r2SCAN + T-matrix and Boltzmann transport gives interstitial P in wurtzite AlN (P63mc) (charge +5, no free-carrier scattering, 1e20 defects/cm³, averaged over directions) (remark: this method missed its lab check on dopants that give free carriers; the defect's scattering is probably a little low; its structure depends on the supercell's size) a k_L (T = 300 K, boundary scattering length 20 nm) of 20.8 W/m-K, a k_L (T = 300 K, boundary scattering length 100 nm) of 37.9 W/m-K and a k_L (T = 300 K, boundary scattering length 1000 nm) of 70.1 W/m-K.